Calculated properties

Within SevenNet-0 (machine-learned potential), AuAg₇ (C2/m) is found to have an enthalpy of formation of -0.02 eV atom⁻¹.

NiCuO₂ (C2/m) was studied in DFT (PBEsol), where its enthalpy of formation equals -0.76 eV atom⁻¹.

ordered Hf₀.₅Ti₀.₅MoSi₂ (Pmm2) was studied in r2SCAN+rVV10 (remark: doubtful: it includes the strain energy of another functional's geometry), where its enthalpy of formation equals -0.34 eV atom⁻¹.

Within r2SCAN+rVV10, Al₃SbSeS₂ (Cm) is found to have an enthalpy of formation of -0.38 eV atom⁻¹.